Simulation summary

Task: estimate the DD-PBE0 result for O-site Cl in amorphous Ga-Zn mixed oxide ([Ga]:[Zn] = 5:1) (at an O site with original Ga–O bond lengths of 1.86, 1.86 and 1.95 Å) (remark: a learned potential made the glass; not checked against measurements; one site in one model; one of its charges may have a lower form; the ion has left its site, so it's more like an interstitial near a neutral vacancy; includes a lasting rearrangement of the glass).
Answer: (-/+) charge transition level below the CBM 0.52 eV